Simulation summary

DFT-PBEsol predicts that the V-Mo-Pt compound VMoPt₄ (space group No. 47) has an electronic density of states near the Fermi level (within about 0.2 eV) of 0.650 states/eV per atom, a G_H of 144.3 GPa, a Hill Young's modulus E_H of 371.6 GPa, a ν_H of 0.288, a speed of sound (longitudinal, polycrystalline) of 5.237 km s⁻¹ and a shear sound speed (polycrystalline) of 2.859 km s⁻¹.
DFT-PBEsol gives InNdOSe₂ (space group No. 129) (at p = 3 GPa) an electronic density of states near the Fermi level (within about 0.2 eV) of 1.264 states/eV per atom, a DOS spin polarization near E_F of 92.15 % and a largest on-site spin moment of 2.800 μB.
optB88-vdW gives the Ti-Mo-Pt compound TiMo₅Pt₂ (space group No. 115) an electronic density of states near the Fermi level (within about 0.2 eV) of 1.103 states/eV per atom.
LDA (VWN) predicts that Ir3Mg (space group Cmmm) has an electronic density of states near the Fermi level (within about 0.2 eV) of 0.789 states/eV per atom and an average v_F of 4.911 10⁵ m/s.
DFT (LDA) gives lanthanum iridium cobalt oxide (LaIrCoO₆) (space group No. 149) an electronic density of states near the Fermi level (within about 0.2 eV) of 0.697 states/eV per atom, a DOS spin polarization near E_F of 3.00 % and a largest on-site spin moment of 0.841 μB.
WC predicts that the Ti-Pt-Al compound TiPtAl₂ (space group No. 225) has an electronic density of states near the Fermi level (within about 0.2 eV) of 0.681 states/eV per atom, an average v_F of 2.846 10⁵ m/s, a DOS spin polarization near E_F of 67.71 % and a largest on-site spin moment of 1.423 μB.
BEEF-vdW predicts that the Cr-Mo-Pt compound CrMoPt₈ (space group No. 83) (remark: doubtful: the cell isn't fully relaxed) has an electronic density of states near the Fermi level (within about 0.2 eV) of 1.133 states/eV per atom, a DOS spin polarization near E_F of 6.71 % and a largest on-site spin moment of 2.465 μB.
DFT-HSE06 gives ordered Sn₀.₃₇₅Si₀.₁₂₅Ge₀.₅ (space group No. 8) (at p = 2 GPa) an electronic density of states near the Fermi level (within about 0.2 eV) of 0.035 states/eV per atom.
DFT-r2SCAN gives TiZn (space group P4/mmm) an electronic density of states near the Fermi level (within about 0.2 eV) of 0.964 states/eV per atom, an average v_F of 3.112 10⁵ m/s, an orientationally averaged unscreened plasma frequency of 4.498 eV, an intraband plasma frequency ω_p (E ∥ ab) of 4.659 eV, a c-axis Drude plasma frequency of 4.158 eV and a direction-averaged resistivity scaling figure of merit (ρ_0λ) of 9.063 10⁻¹⁶ Ω m².
DFT-PBEsol gives VNb₂CN₂ (space group No. 8) an electronic density of states near the Fermi level (within about 0.2 eV) of 0.508 states/eV per atom, a G_H of 190.2 GPa, a Hill Young's modulus E_H of 476.3 GPa, an orientationally averaged unscreened plasma frequency of 3.328 eV, a direction-averaged resistivity scaling figure of merit (ρ_0λ) of 14.08 10⁻¹⁶ Ω m² and a ν_H of 0.252.
r2SCAN+SOC predicts that ZrHfCa₂SbP₃ (space group No. 6) (+1% biaxial strain parallel to (001)) has an electronic density of states near the Fermi level (within about 0.2 eV) of 0.135 states/eV per atom.
HISS gives PdLaGe₂Si (space group No. 107) (+2% biaxial strain parallel to (100)) an electronic density of states near the Fermi level (within about 0.2 eV) of 0.202 states/eV per atom and an average in-plane stress (tensile positive) of 3.229 GPa.
r2SCAN+SOC gives the Ti-Mo-Al compound Ti₃MoAl₄ (space group No. 12) an electronic density of states near the Fermi level (within about 0.2 eV) of 0.669 states/eV per atom.
r2SCAN+SOC gives lutetium aluminum silicide (Lu₂AlSi₂) (space group No. 71) an electronic density of states near the Fermi level (within about 0.2 eV) of 0.426 states/eV per atom.
BLYP gives In₄N₃Sb (space group No. 6) an electronic density of states near the Fermi level (within about 0.2 eV) of 0.152 states/eV per atom.
HSEsol+SOC predicts that Ca3AuAl3Si2 (space group P-62m) (on the lattice of Ca3NiAl3Si2) has an electronic density of states near the Fermi level (within about 0.2 eV) of 0.127 states/eV per atom.